Computed values

WHfO5 in I4mm / DFT-PBE / theoretical band gap Eg 1.55 eV